First-principles data

formula & space group & case & functional & result \\
\hline
Cu$_{2}$HgGeSe$_{3}$S & Cm & (11-1) face, S termination above Cu and, on the other side, Hg termination above Se & r²SCAN & average surface energy of the two slab faces 0.50 J m⁻²; mean tensile surface stress τ (in-plane average) 0.8 N/m \\
CdGa$_{4}$P$_{4}$S & R3m & (01-120) face, S termination above CdGa$_{4}$P$_{4}$ and, on the other side, CdGa$_{4}$P$_{4}$ termination above S & r²SCAN & average surface energy of the two slab faces 0.81 J m⁻²; energy separation of unfilled surface states below the conduction-band bottom 0.57 eV; mean tensile surface stress τ (in-plane average) 0.4 N/m \\
ZrMnGe & Pnma & (001) face, a half layer of Mn termination above Mn and, on the other side, a half layer of Mn termination above Ge & r²SCAN & average surface energy of the two slab faces 1.98 J m⁻²; mean tensile surface stress τ (in-plane average) 1.2 N/m \\
Zn$_{2}$NiO$_{4}$ & Imma & (110) face, Zn termination above ZnNiO$_{4}$ and, on the other side, ZnNiO$_{4}$ termination above Zn & r²SCAN & average surface energy of the two slab faces 1.04 J m⁻²; mean tensile surface stress τ (in-plane average) 2.0 N/m \\
HgP$_{2}$ & P6$_{3}$/mmc & (0001) face, Hg termination above P and, on the other side, P termination above P & r2SCAN+rVV10 & average surface energy of the two slab faces 0.23 J m⁻²; work of cleavage 28.4 meV/Å²; mean tensile surface stress τ (in-plane average) 0.0 N/m \\
In$_{4}$Sn$_{3}$O$_{12}$ & P1 & (01-1) face, O termination above O, 2 O and O and, on the other side, 2 O termination above O, 2 O and InO & r²SCAN & average surface energy of the two slab faces 1.06 J m⁻²; position of filled surface states above the valence band edge 0.61 eV; mean tensile surface stress τ (in-plane average) 3.4 N/m \\
thiospinel CuZr$_{2}$S$_{4}$ & - & (110) face, ZrS$_{1.5}$ (out of ZrS$_{2}$) termination above CuZrS$_{2}$ and, on the other side, 0.5 S (out of ZrS$_{2}$) termination above CuZrS$_{2}$ & r²SCAN & average surface energy of the two slab faces 0.99 J m⁻²; mean tensile surface stress τ (in-plane average) -0.2 N/m \\
Hf2Au & I4/mmm & (101) surface, ending in Au over Hf and, on the other side, ending in Hf over Hf & r²SCAN & average surface energy of the two slab faces 2.17 J m⁻²; mean tensile surface stress τ (in-plane average) 2.0 N/m \\
Ca$_{19}$Ag$_{8}$N$_{7}$ & Fm-3m & (111) face, N termination above Ca$_{6}$Ag$_{3}$ and, on the other side, Ca$_{6}$Ag$_{3}$ termination above 3 N & r²SCAN & average surface energy of the two slab faces 0.72 J m⁻²; mean tensile surface stress τ (in-plane average) -0.2 N/m \\
Zr$_{2}$Co$_{6}$B & Fm-3m & (100) face, a half layer of Co termination above 2 Zr and, on the other side, a half layer of Co termination above Co$_{4}$B & r²SCAN & average surface energy of the two slab faces 2.59 J m⁻²; mean tensile surface stress τ (in-plane average) 1.9 N/m \\
Ce$_{4}$Ni$_{6}$Al$_{23}$ & C2/m & (20-1) face, Al termination above Al and Al & r²SCAN & average surface energy of the two slab faces 1.50 J m⁻²; mean tensile surface stress τ (in-plane average) 1.1 N/m \\
L21 Co$_{2}$ZnGe & - & (111) face, Co termination above Ge and, on the other side, Zn termination above Co & r²SCAN & average surface energy of the two slab faces 1.89 J m⁻²; mean tensile surface stress τ (in-plane average) 1.8 N/m \\
Fe4Pt & I4/m & (110) surface, ending in Fe over Fe and Fe and, on the other side, ending in Pt over Fe & r²SCAN & average surface energy of the two slab faces 2.41 J m⁻²; mean tensile surface stress τ (in-plane average) 2.5 N/m \\
ZnGeAsP & R3m & (10-11) face, a half layer of Zn termination above As and, on the other side, a half layer of Zn termination above P & r²SCAN & average surface energy of the two slab faces 0.97 J m⁻²; mean tensile surface stress τ (in-plane average) 0.9 N/m \\
ZrTa$_{4}$Nb$_{5}$ & P4/mmm & (100) face, ZrTa$_{4}$ termination above 5 Nb and, on the other side, 5 Nb termination above ZrTa$_{4}$ & r²SCAN & average surface energy of the two slab faces 2.36 J m⁻²; mean tensile surface stress τ (in-plane average) 1.0 N/m \\
Mg$_{5}$Pd$_{2}$ & P6$_{3}$/mmc & (10-10) face, 2 Mg termination above Mg and, on the other side, Mg termination above 2 Pd & r²SCAN & average surface energy of the two slab faces 1.00 J m⁻²; mean tensile surface stress τ (in-plane average) 1.1 N/m \\